Simulation summary

PBE gives SrCaVO₄ (I4mm, no. 107) a cell length a of 3.782 angstrom, a cell length c of 12.45 angstrom, a mass density of 4.526 g cm⁻³, a ⟨dNN⟩ of 2.065 angstrom, a d_min(O–first shell) of 1.891 angstrom and a maximum first-shell bond length around oxygen of 2.081 angstrom.
r2SCAN gives Ta5NbN6 (Cm) a cell length a of 10.43 angstrom, a unit cell dimension b of 5.823 angstrom, a cell length c of 5.215 angstrom, a mass density of 13.10 g cm⁻³, a ⟨dNN⟩ of 2.083 angstrom and a lattice angle β of the conventional cell of 120.0 degrees.
PBEsol gives ReGe₂ (C2/m, no. 12) a cell length a of 9.066 angstrom, a unit cell dimension b of 3.169 angstrom, a cell length c of 7.493 angstrom, a mass density of 11.58 g cm⁻³, a ⟨dNN⟩ of 2.533 angstrom and a lattice angle β of the conventional cell of 118.0 degrees.
PBE+U gives Rb2InCrF6 (Fm-3m) a cell length a of 9.117 angstrom.